Calculated properties

gaseous Cr(C2H4)(CO)5 (name: pentacarbonyl(ethylene)chromium) was studied in binary-encounter-Bethe (BEB) theory on Hartree-Fock orbitals with an ωB97M-V threshold (remark: not checked against measurements; its ionization threshold is unsure), where its total electron ionization cross section at 8 eV equals 0.0358 Å², its total electron ionization cross section at 10 eV equals 0.411 Å², its total electron ionization cross section at 12 eV equals 0.991 Å², its total electron ionization cross section at 15 eV equals 1.99 Å², its total electron ionization cross section at 20 eV equals 4.84 Å² and its total electron ionization cross section at 30 eV equals 11.4 Å².
gaseous Rh(EtCp) (name: (ethylcyclopentadienyl)rhodium) was studied in binary-encounter-Bethe (BEB) theory on G0W0 levels//ωB97X-D3(BJ) (remark: not checked against measurements), where its total electron ionization cross section at 8 eV equals 0.521 Å², its total electron ionization cross section at 10 eV equals 1.99 Å², its total electron ionization cross section at 12 eV equals 3.69 Å², its total electron ionization cross section at 15 eV equals 6.99 Å², its total electron ionization cross section at 20 eV equals 12.6 Å² and its total electron ionization cross section at 30 eV equals 20.2 Å².
Within binary-encounter-Bethe (BEB) theory on G0W0 levels//ωB97X-D3(BJ), gaseous Zr(OtBu) (name: (tert-butoxo)zirconium) (remark: not checked against measurements) is found to have a total electron ionization cross section at 8 eV of 1.83 Å², a total electron ionization cross section at 10 eV of 3.43 Å², a total electron ionization cross section at 12 eV of 4.78 Å², a total electron ionization cross section at 15 eV of 7.02 Å², a total electron ionization cross section at 20 eV of 11.1 Å² and a total electron ionization cross section at 30 eV of 16.3 Å².
gaseous Au(NH3) (name: amminegold) was studied in binary-encounter-Bethe (BEB) theory on G0W0 levels//ωB97X-D3(BJ) (remark: not checked against measurements), where its total electron ionization cross section at 8 eV equals 0.260 Å², its total electron ionization cross section at 10 eV equals 0.828 Å², its total electron ionization cross section at 12 eV equals 2.07 Å², its total electron ionization cross section at 15 eV equals 3.80 Å², its total electron ionization cross section at 20 eV equals 6.17 Å² and its total electron ionization cross section at 30 eV equals 9.18 Å².
gaseous HfBr3 (name: hafnium tribromide) was studied in binary-encounter-Bethe (BEB) theory on G0W0 levels//ωB97X-D3(BJ) (remark: not checked against measurements), where its total electron ionization cross section at 8 eV equals 0.0169 Å², its total electron ionization cross section at 10 eV equals 0.282 Å², its total electron ionization cross section at 12 eV equals 0.931 Å², its total electron ionization cross section at 15 eV equals 4.19 Å², its total electron ionization cross section at 20 eV equals 8.72 Å² and its total electron ionization cross section at 30 eV equals 13.8 Å².
gaseous SnH2(NCMe) (name: (acetonitrile)dihydridotin) was studied in binary-encounter-Bethe (BEB) theory on G0W0 levels//ωB97X-D3(BJ) (remark: not checked against measurements), where its total electron ionization cross section at 8 eV equals 0.222 Å², its total electron ionization cross section at 10 eV equals 1.21 Å², its total electron ionization cross section at 12 eV equals 2.43 Å², its total electron ionization cross section at 15 eV equals 4.10 Å², its total electron ionization cross section at 20 eV equals 6.79 Å² and its total electron ionization cross section at 30 eV equals 10.2 Å².
gaseous TaMe3 (name: trimethyltantalum) was studied in binary-encounter-Bethe (BEB) theory on G0W0 levels//ωB97X-D3(BJ) (remark: not checked against measurements; a ground state's spin is unsure; spin-contaminated), where its total electron ionization cross section at 8 eV equals 0.816 Å², its total electron ionization cross section at 10 eV equals 1.62 Å², its total electron ionization cross section at 12 eV equals 2.84 Å², its total electron ionization cross section at 15 eV equals 4.97 Å², its total electron ionization cross section at 20 eV equals 8.89 Å² and its total electron ionization cross section at 30 eV equals 13.7 Å².
Within binary-encounter-Bethe (BEB) theory on G0W0 levels//ωB97X-D3(BJ), gaseous Ni(EtCp) (name: (ethylcyclopentadienyl)nickel) (remark: not checked against measurements) is found to have a total electron ionization cross section at 8 eV of 0.226 Å², a total electron ionization cross section at 10 eV of 1.02 Å², a total electron ionization cross section at 12 eV of 1.97 Å², a total electron ionization cross section at 15 eV of 4.33 Å², a total electron ionization cross section at 20 eV of 8.85 Å² and a total electron ionization cross section at 30 eV of 15.5 Å².